DFT results

According to HSE06 hybrid DFT, CaBiS2Cl in C2/m has a ΔEf of -1.41 eV per atom.

At the SCAN+rVV10 level, monoclinic BiSb3Se6 in Pm shows a ΔEf of -0.26 eV per atom.

According to HSE06 hybrid DFT, Pb4HgS2Se3 in R3m has a ΔEf of -0.37 eV per atom.

When Ba2O4Si (Pnma) is measured, the formation enthalpy is -2287.8 kJ/mol (298 K). At the r2SCAN+D3(BJ)-ATM level, monoclinic Ba2O4Si in P2_1/m shows a ΔEf of -3.23 eV per atom.

According to r2SCAN+D3(BJ), cubic CaCs2F6Mg in Fm-3m has a ΔEf of -3.66 eV per atom.

At the r2SCAN meta-GGA level, tetragonal AlCoCu in I4mm shows a ΔEf of -0.14 eV per atom.

According to PET-OMat-S (machine-learned potential), orthorhombic BeCdSSe in Pmn2_1 has a ΔEf of -0.71 eV per atom.

At the r2SCAN meta-GGA level, WS3 in P4/ncc shows a ΔEf of -0.43 eV per atom.

At the DFT (PBEsol) level, monoclinic Al3BiO6Sb2 in C2/m shows a ΔEf of -1.98 eV per atom.

In experiments on CaHg2 (phase not stated), the formation enthalpy is -0.584 eV/atom (298 K, Knudsen effusion mass spectrometry). At the DFT-LDA level, CaHg2 in Imma (remark: doubtful: it includes the strain energy of another functional's geometry) shows a ΔEf of -0.61 eV per atom.

At the TM level, hexagonal B2BaCu3 in P6/mmm (remark: doubtful: it includes the strain energy of another functional's geometry) shows a ΔEf of 0.33 eV per atom.

According to r2SCAN+D3(BJ)-ATM, CsKOsO4 in I-4 (remark: doubtful: it includes the strain energy of another functional's geometry) has a ΔEf of -1.50 eV per atom.

According to DFT (PBEsol), InGa2AsBi2 in I-4m2 has a ΔEf of 0.01 eV per atom.

According to DFT-LDA, triclinic AgO3SVZn in P1 (remark: doubtful: it includes the strain energy of another functional's geometry) has a ΔEf of -1.55 eV per atom.

At the TM level, TaTi2Fe3Co3Si3 in Imm2 (remark: doubtful: it includes the strain energy of another functional's geometry) shows a ΔEf of -0.67 eV per atom.

At the r2SCAN+D4 level, triclinic Ag2AlGaSe6Zn2 in P1 shows a ΔEf of -0.68 eV per atom.

At the DFT (PBEsol) level, tetragonal Ga2V2Y in I4/mmm shows a ΔEf of -0.31 eV per atom.

According to r2SCAN meta-GGA, In7P2AsSb4 in R3m has a ΔEf of -0.25 eV per atom.

At the r2SCAN meta-GGA level, orthorhombic CuMg3Zn2 in Cmmm shows a ΔEf of -0.07 eV per atom.

At the DFT-LDA level, A15 AuV3 in Pm-3n shows a ΔEf of -0.09 eV per atom.

According to PET-MAD-S 1.6+D3(BJ) (machine-learned potential), monoclinic Au2Ga2Se3Te in C2 has a ΔEf of -0.35 eV per atom.

At the DFT (PBEsol) level, monoclinic ClKO2Se in P2_1/m shows a ΔEf of -1.23 eV per atom.

According to r2SCAN+SOC, orthorhombic HfP2S2Zr in Imm2 (remark: doubtful: it includes the strain energy of another functional's geometry) has a ΔEf of -1.46 eV per atom.

At the DFT (PBEsol) level, PbB2GeO6 in R-3 shows a ΔEf of -2.01 eV per atom.